DFT results

gaseous YCl(OEt), name: chloro(ethoxo)yttrium by ωB97M-V//ωB97X-D3(BJ) (remark: not checked against measurements) → adiabatic electron affinity 1.11 eV
beta-N$_4$Si$_3$ in P6$_3$/m, aluminum interstitial, q = +3 by HSE06 (partly with r2SCAN force constants) + T-matrix (remark: not checked against measurements; the defect's scattering is probably a little low; a weak resonance can come from the cell's size; this method makes the pure crystal's conductivity far too high) → resonant phonon-scattering frequency 3.9 THz
(001)-oriented polar orthorhombic Hf$_{0.5}$Zr$_{0.5}$O$_2$ (space group Pca2_1) between short-circuited (110)-oriented tungsten electrodes, 8 cation layers thick, ordered alloy, bcc W strained to match the film, abrupt interfaces, single domain, polarization relative to cubic fluorite, 1/2 extra N per outermost cation at the top interface, P pointing away from that interface by PBEsol on r2SCAN+rVV10 geometries (remark: not checked against measurements) → shift of the top interface's electron barrier from the stoichiometric interface's 0.16 eV
HiPr-amd adsorbed on Co/Si-terminated CoSi(100), HiPr-amd: N,N'-diisopropylacetamidine by rev-vdW-DF2 → zero-point energy change on adsorption 0.02 eV, net Bader charge on the adsorbate -0.67 e, work function change on adsorption (one adsorbate per 1.56 nm²) -1.07 eV, highest harmonic wavenumber of the adsorbate 3325 cm-1
tetragonal HfO$_2$ in P42/nmc with non-compensating O vacancies at 3.12% of the O sites, unstrained Hf$_{32}$O$_{62}$ supercell by HSE06 on r2SCAN+rVV10 geometries (remark: not checked against measurements) → computed band gap (counting any defect levels) 2.17 eV
bare Nb(110) surface, reaction MoCl5 → MoCl4* + Cl* (dissociative adsorption), periodic surface cell, 1.23 nm² by r2SCAN+rVV10 (remark: not checked against measurements) → adsorption energy before reaction (negative if bound) -8.90 eV, reaction energy (from the separated reactants to the product, at the best site found) -10.1 eV
amorphous InGaZnO4 of low density (4.75 g/cm³), Zn atom (bonded to 4 O; 3.77 Å from the defect) at interstitial H (charge +1; as a hydroxyl; nearest metals In at 2.6 Å, In at 2.7 Å, Zn at 3.0 Å, Zn at 3.6 Å and Zn at 3.8 Å) by HSE06 on r2SCAN geometries (remark: such values missed their lab check; a learned potential made the glass) → quadrupole coupling C_Q of ⁶⁷Zn -15.5 MHz
oxygen vacancy (V_O) close to the interface between amorphous Al$_2$O$_3$ and amorphous InGaZnO$_4$, 0.2 Å into the amorphous InGaZnO4 from interface 1, total charge 0, reaction: the O vacancy + H2 → 2 H on its cations by HSE06 (remark: one path at one site in one model; not checked against measurements) → energy of the initial state relative to the neutral site alone and H2 in the gas 0.48 eV, energy of the final state relative to the neutral site alone and H2 in the gas 0.88 eV
InP, gallium on the phosphorus site, charge -2, atom: P with 4 In at 2.53 to 2.60 Å, 4.2 Å from the defect by r2SCAN ΔSCF (remark: such values missed their lab check, which had only other elements; one k-point can split like atoms by about 0.3 eV) → core-level P 2p binding-energy shift (relative to the perfect crystal) -0.58 eV, initial-state part of the P 2p shift (relative to the perfect crystal) -0.56 eV, final-state (screening) part of the P 2p shift (relative to the perfect crystal) -0.02 eV
the gas-phase protolysis Ni(CH2CHCH2)Cp + CH3OH → Ni(CH2CHCH2)(CH3O) + CpH by ωB97X-D3(BJ) → Ni-O distance (new bond in the first product) 1.74 Å, Ni-O Mayer bond order (new bond in the first product) 0.88, Hirshfeld charge on the Ni in the first product 0.21 e, H-C distance (new bond in the second product) 1.11 Å, H-C Mayer bond order (new bond in the second product) 0.92
amorphous AlOF, reaction Al* + F* + SiCl4(g) → AlCl* + SiFCl3(g) at a top Al atom (originally bonded to 4 F and 2 O), in a rebuilt form of the surface, 1.39 nm² cell by rev-vdW-DF2//r2SCAN+rVV10 (remark: not checked against measurements; one site of one small amorphous model) → reaction energy of the ligand's uptake -0.22 eV
gas-phase abstraction from SiH$_3$N(CH$_3$)$_2$ by NH$_2$ to form SiH$_2$N(CH$_3$)$_2$ and NH$_3$ by ωB97M-V//ωB97X-D3(BJ) → reaction enthalpy at 298 K -72.3 kJ/mol, Gibbs energy of reaction at 100 °C and 1 bar -71.7 kJ/mol, Gibbs energy of reaction at 200 °C and 1 bar -71.6 kJ/mol, Gibbs energy of reaction at 300 °C and 1 bar -71.4 kJ/mol, Gibbs energy of reaction at 400 °C and 1 bar -71.3 kJ/mol
Cl on O's site in a stack of amorphous HfO2 and amorphous SiO2 between TiN(001) electrodes with 1.7 more O per nm², at interface 1 (electrode/amorphous HfO$_2$), 2.4 Å from the electrode's outer plane, bonded to 2 Hf and 1 Ti, 8.6×10¹³ per cm² by HSE06 (remark: one site in one model; includes a wider rearrangement of the stack; not checked against measurements) → formation energy at the electrode's Fermi level (against Cl2 molecules and O2 molecules) 4.63 eV
cleavage of the Y(NH$_2$)–NH$_2$ bond in gas-phase Y(NH$_2$)$_2$ by r2SCAN-D4//ωB97X-D3(BJ) (remark: not checked against measurements) → bond dissociation energy at 0 K 3.91 eV
Cl-precovered Rh(111) (7.0 Cl per nm²) with adsorbed N$_2$, cell cross-section 1.01 nm^2 by RPBE//rev-vdW-DF2 (remark: the same calculation in rev-vdW-DF2 missed its lab check on clean surfaces) → adsorption energy (negative if bound) 0.04 eV
Co at the Σ7(111) twist GB in fcc Cu, solute coverage of one atom per 1.16 nm² by PBEsol (remark: only its sign in r2SCAN was checked against measurements) → Rice-Wang change in the work of separation per solute atom (negative if embrittling) (solute at its most stable site on either fracture surface) 0.03 eV